Calculated properties

MVS predicts that the (100) surface plane of PdAg8 in I4/mmm, no. 139 (8.6 Å film) has a DOS near E_F (about ±0.2 eV) of 0.329 states/eV per atom. HSE gives the (10-10) surface of Au3Bi5Sb in P31m (5.9 Å film) a DOS near E_F (about ±0.2 eV) of 0.377 states/eV per atom. r²SCAN predicts that the (100) surface plane of ScCo4Sb2 in P4_2/mnm, no. 136 (10.9 Å film) has a DOS near E_F (about ±0.2 eV) of 0.458 states/eV per atom, a spin polarization P close to the Fermi level of -48.35 % and a largest on-site spin moment of 1.996 μB. HSE12s gives Co2Ag3Cu in P3m1, no. 156 a DOS near E_F (about ±0.2 eV) of 0.266 states/eV per atom, a spin polarization P close to the Fermi level of -12.70 % and a largest on-site spin moment of 1.969 μB. HSE predicts that the (100) surface plane of CaLaZn in I4mm, no. 107 (7.2 Å film) has a DOS near E_F (about ±0.2 eV) of 0.745 states/eV per atom. HSE predicts that Y2Ni2Sn in Immm, no. 71 has a DOS near E_F (about ±0.2 eV) of 0.441 states/eV per atom. r2SCAN+SOC predicts that the (110) surface plane of Ag8Sb in I4/mmm, no. 139 (12.3 Å film) has a DOS near E_F (about ±0.2 eV) of 0.307 states/eV per atom. SG4 gives the (101) surface plane of Ta5W4Pd in P4/mmm, no. 123 (12.7 Å film) a DOS near E_F (about ±0.2 eV) of 0.814 states/eV per atom. HSE gives the (010) surface plane of NbVSb4 in Cm, no. 8 (7.2 Å film) a DOS near E_F (about ±0.2 eV) of 0.353 states/eV per atom. HSE gives the (010) surface plane of TiNb2Mo3 in Amm2, no. 38 (6.8 Å film) a DOS near E_F (about ±0.2 eV) of 0.990 states/eV per atom. TASK gives a thin film exposing the (11-20) face of CaPtAl2 (about 9 Å thick (on the ordered crystal's own axes)) a DOS near E_F (about ±0.2 eV) of 0.376 states/eV per atom. r2SCAN+SOC predicts that the (110) surface of SrAu3Sn2 in C2/m (9.2 Å film) has a DOS near E_F (about ±0.2 eV) of 0.323 states/eV per atom.